{"formula": "single Pb atom on free-standing monolayer 1H-MoSe2 with one Se of the top layer substituted by O", "case": "where it lands from below", "xc": "r2SCAN+rVV10", "remark": "this method missed its lab check", "height above the mid-plane of the sheet [Å]": -4.46}
{"formula": "one Ca atom on free-standing monolayer 1H-WSe2 with two neighbouring Se vacancies in the upper face", "case": "at the transition state for passing through", "xc": "r2SCAN+rVV10", "height above the mid-plane of the sheet [Å]": -1.58, "q_Bader(Ca) [e]": 1.34, "site-projected moment of Ca (Hirshfeld scheme) [μB]": 0.13, "net spin moment [μB]": 2, "shortest Ca-Se distance [Å]": 2.54, "shortest Ca-W distance [Å]": 2.90}
{"formula": "one B atom on free-standing monolayer 1H-MoS2 with O in place of one S of the upper face", "case": "where it lands from above", "xc": "r2SCAN+rVV10", "remark": "bonds of the sheet break open", "height above the sheet's mid-plane [Å]": 2.67, "q_Bader(B) [e]": 0.91, "local moment of B in the PAW sphere [μB]": 0.02, "minimum B(guest)–O(sheet) distance [Å]": 1.30, "maximal single-atom displacement in the host sheet [Å]": 0.42, "total magnetic moment [μB]": 1}